DFT results

- (110)-oriented TiCo surface (space group Pm-3m), 8.3 Å slab: GGA-PBEsol computed band gap 0.00 eV [experimental value: bulk TiCo (Pm-3m): band gap 0 eV (a metal, no gap)]
- NaLiAl2O4 (space group C222_1): HSE06@PBE computed band gap 5.82 eV